First-principles data

AgAuCuSbSe$_4$ (P222) was studied in r2SCAN, where its N(E) within ~0.2 eV of E$_F$ equals 0.792 states/eV per atom. Within PBEsol, Li$_6$S$_2$Se (I4/mmm) is found to have a lowest optical-branch frequency at the BZ center (negative for an imaginary mode) of 118.0 cm⁻¹, an average high-frequency dielectric constant of 4.119, a mean long-wavelength refractive index of 2.030 and a linear birefringence (e-ray index minus o-ray index) of 0.000. Within PBEsol, Al$_3$As$_2$Ga$_3$P$_4$ (Pmm2) is found to have a lowest optical-branch frequency at the BZ center (negative for an imaginary mode) of 66.19 cm⁻¹. Within LAK, HfPtSr (P4/nmm) is found to have a N(E) within ~0.2 eV of E$_F$ of 0.912 states/eV per atom.